Calculated properties

Task: estimate the HSE06 on r²SCAN geometries result for an O atom (bonded to 2 In and 2 Zn; to 3 In and 2 Zn without the defect; 2.58 Å from the defect) at an O vacancy holding two H (charge +2; as one H on metal and a hydroxyl; the missing O was bonded to 1 In, 1 Ga and 1 Zn; nearest metals Zn at 1.9 Å, Ga at 1.9 Å, In at 2.3 Å, Ga at 3.3 Å and In at 3.7 Å) in amorphous In-Ga-Zn oxide (In:Ga:Zn = 3:2:1) (remark: such values missed their lab check; a learned potential made the glass).
Answer: ¹⁷O quadrupolar coupling constant C_Q -1.47 MHz

Task: estimate the HSE06 on r²SCAN geometries result for an O atom (bonded to 3 In at 2.06 to 2.13 Å) in amorphous In-Ga oxide (In:Ga = 2:1) (defect-free, quenched sample 4) (remark: such values missed their lab check; a learned potential made the glass).
Answer: ¹⁷O quadrupolar coupling constant C_Q 5.66 MHz

Q: What does r²SCAN give for an O atom (bonded to 2 Ga and 1 Zn; 2.85 Å from the defect) at an O vacancy (charge 0; the missing O was bonded to 3 Ga; nearest metals Ga at 1.5 Å, Ga at 1.5 Å, Ga at 2.0 Å, Ga at 3.2 Å and Zn at 3.3 Å) in amorphous ternary oxide containing gallium and zinc in a mole ratio of 5 to 1 (remark: such values missed their lab check; a learned potential made the glass)?
A: The ¹⁷O quadrupolar coupling constant C_Q is 5.49 MHz and the asymmetry parameter η of the electric field gradient tensor is 0.82.

Q: What does r²SCAN give for an O atom (bonded to 3 Ga at 1.83 to 1.95 Å) in amorphous In-Ga-Zn oxide (In:Ga:Zn = 1:4:1) (defect-free, quenched sample 4) (remark: such values missed their lab check; a learned potential made the glass)?
A: The ¹⁷O quadrupolar coupling constant C_Q is 4.85 MHz and the asymmetry parameter η of the electric field gradient tensor is 0.58.

Q: What does LAK on r²SCAN geometries give for an O atom (bonded to 1 Ga and 3 Zn; 2.40 Å from the defect) at two interstitial H from a split H2 (charge 0; as one H on metal and a hydroxyl; the metals nearest to either H are Zn at 1.7 Å, Zn at 1.8 Å, Ga at 2.3 Å, Zn at 2.5 Å and In at 2.7 Å) in amorphous In-Ga-Zn-O (In:Ga:Zn = 1:3:6) (remark: such values missed their lab check; a learned potential made the glass)?
A: The ¹⁷O quadrupolar coupling constant C_Q is -3.01 MHz.

Task: estimate the r²SCAN result for an O atom (bonded to 4 Zn; 3.20 Å from the defect) at interstitial H (charge -1; as H on metal; nearest metals Zn at 1.6 Å, Zn at 1.7 Å, Ga at 2.7 Å, Zn at 3.0 Å and Ga at 3.5 Å) in amorphous Ga-Zn oxide (Ga:Zn = 1:2) (remark: such values missed their lab check; a learned potential made the glass; usually not the lowest form at this charge; includes a lasting rearrangement of the glass).
Answer: ¹⁷O quadrupolar coupling constant C_Q -1.12 MHz and asymmetry parameter η of the electric field gradient tensor 0.63

Task: estimate the HSE06 on r²SCAN geometries result for an O atom (bonded to 3 In and 1 Zn; 2.94 Å from the defect) at an O vacancy (charge +2; the missing O was bonded to 3 In; nearest metals In at 2.1 Å, In at 2.5 Å, In at 2.8 Å, Zn at 3.0 Å and Zn at 3.3 Å) in amorphous In-Zn oxide (In:Zn = 2:1) (remark: such values missed their lab check; a learned potential made the glass; includes a lasting rearrangement of the glass).
Answer: ¹⁷O quadrupolar coupling constant C_Q -1.38 MHz

Q: What does r²SCAN give for an O atom (bonded to 2 In and 1 Ga at 2.00 to 2.13 Å) in amorphous In-Ga oxide (In:Ga = 1:1) (defect-free, quenched sample 7) (remark: such values missed their lab check; a learned potential made the glass)?
A: The ¹⁷O quadrupolar coupling constant C_Q is 3.69 MHz and the asymmetry parameter η of the electric field gradient tensor is 0.50.